First-principles data

According to PET-OMat-S+D3(BJ) (machine-learned potential), rhombohedral ordered Mg0.2Zn0.8S0.2Se0.8(11-20) surface [No. 160] (thickness t = 4.0 Å) has a surface energy γ of 0.47 J m-2.
At the PET-OMAD-S+D3(BJ) (machine-learned potential) level, the (11-20) surface of Mg3SSeTe [P3m1] (8.6 Å film) shows a surface energy γ of 0.60 J m-2.
At the SevenNet-l3i5 (machine-learned potential) level, tetragonal ordered Ta0.5Nb0.5Se4(100) surface [No. 89] (thickness t = 17.7 Å) shows a surface energy γ of -0.08 J m-2.
According to GGA-PBEsol, tetragonal ThAgPO(100) surface [No. 129] (thickness t = 9.9 Å) has a surface energy γ of 1.56 J m-2.
According to GGA-PBEsol, the (11-20) surface of CoPtNi [P3m1] (5.2 Å film) has a surface energy γ of 2.40 J m-2.
At the GGA-PBE level, rhombohedral NaBiF4(11-20) surface [No. 166] (thickness t = 4.1 Å) shows a surface energy γ of 0.21 J m-2.
At the r2SCAN meta-GGA level, the (001) surface of Cu [Fm-3m] (10.9 Å film) shows a surface energy γ of 1.70 J m-2. As measured, Cu (Fm-3m) has a mean surface energy of 1.7 J/m² (approximate, solid-vapour).
According to MACE-MPA-0 (machine-learned potential), the (11-20) surface of Pb5S4Se [R-3m] (4.2 Å film) has a surface energy γ of 0.16 J m-2.
According to LAK, the (110) surface of zinc-blende AlAs [F-43m] (16.2 Å film) (remark: doubtful: it includes the strain energy of another functional's geometry) has a surface energy γ of 0.89 J m-2.
At the revPBE level, the (10-10) surface of GeHfO4 [P63mc] (5.2 Å film) shows a surface energy γ of 1.06 J m-2.
At the GGA-PBEsol level, monoclinic MgGeO3(100) surface [No. 12] (thickness t = 12.4 Å) shows a surface energy γ of 0.36 J m-2.
At the GGA-PBE level, cubic NiCuAl(110) surface [No. 216] (thickness t = 3.9 Å) shows a surface energy γ of 1.23 J m-2.
According to EAM (force field), cubic AgPdAl2(110) surface [No. 225] (thickness t = 11.1 Å) has a surface energy γ of 1.07 J m-2.
At the SevenNet-l3i5 (machine-learned potential) level, the (110) surface of ScTaRuFe [P4mm] (4.4 Å film) shows a surface energy γ of 1.48 J m-2.
At the PBE+D3(BJ) level, the (11-20) surface of Cd2SSe [P3m1] (6.4 Å film) shows a surface energy γ of 0.50 J m-2.
According to rev-vdW-DF2, tetragonal LaCu2Ge2(100) surface [No. 139] (thickness t = 6.4 Å) (remark: doubtful: it includes the strain energy of another functional's geometry) has a surface energy γ of 1.45 J m-2.
At the GGA-PBEsol level, monoclinic ordered In0.25Al0.5Ga0.25As0.75Sb0.25(010) surface [No. 8] (thickness t = 4.2 Å) shows a surface energy γ of 0.54 J m-2.
According to GGA-PBE, rhombohedral ordered Mg0.2Hg0.8S(11-20) surface [No. 160] (thickness t = 8.4 Å) has a surface energy γ of 0.21 J m-2.
At the MACE-MPA-0 (machine-learned potential) level, trigonal ordered ZnS0.5Se0.5(11-20) surface [No. 156] (thickness t = 5.8 Å) shows a surface energy γ of 0.35 J m-2.
According to PET-MAD-S 1.6 (machine-learned potential), tetragonal NbAs(100) surface [No. 109] (thickness t = 5.2 Å) has a surface energy γ of 2.44 J m-2.
According to MACE-MPA-0 (machine-learned potential), monoclinic MoGeSi(110) surface [No. 12] (thickness t = 9.0 Å) has a surface energy γ of 1.87 J m-2.
According to GGA-PBE, tetragonal Ga2Te5(100) surface [No. 87] (thickness t = 7.9 Å) has a surface energy γ of 0.18 J m-2.
At the RPBE level, the (001) surface of PbBi [Fm-3m] (9.6 Å film) (remark: doubtful: it includes the strain energy of another functional's geometry) shows a surface energy γ of 0.17 J m-2.
At the PBE+D3 level, the (110) surface of AlN [F-43m] (12.4 Å film) (remark: doubtful: it includes the strain energy of another functional's geometry) shows a surface energy γ of 2.62 J m-2.
At the PBEsol+D3(BJ) level, the (100) surface of Ag2GeS3 [Cmc21] (11.7 Å film) (remark: doubtful: it includes the strain energy of another functional's geometry) shows a surface energy γ of 0.45 J m-2.
According to DFT-LDA, the (0001) surface of trigonal Te [P3121] (6.0 Å film) has a surface energy γ of 0.29 J m-2.
According to PBE+D3(BJ), the (001) surface of clinocervantite (SbO2) (thickness t = 9.1 Å) (remark: doubtful: it includes the strain energy of another functional's geometry) has a surface energy γ of 1.43 J m-2.
According to DFT-LDA, tetragonal ordered Hf0.5Zr0.5N(001) surface [No. 141] (thickness t = 9.0 Å) (remark: doubtful: it includes the strain energy of another functional's geometry) has a surface energy γ of 1.91 J m-2.
According to GGA-PBEsol, monoclinic Au3Cd2(001) surface [No. 12] (thickness t = 4.7 Å) has a surface energy γ of 0.88 J m-2.
According to DFT-LDA, monoclinic W3Ge2Si4(010) surface [No. 12] (thickness t = 4.6 Å) has a surface energy γ of 2.26 J m-2.
At the GGA-PBEsol level, the (10-10) surface of Re2N [P63/mmc] (7.4 Å film) shows a surface energy γ of 3.08 J m-2.
According to PET-OMat-S (machine-learned potential), the (11-20) surface of Mg3ZnO4 [R-3m] (7.6 Å film) has a surface energy γ of 1.95 J m-2.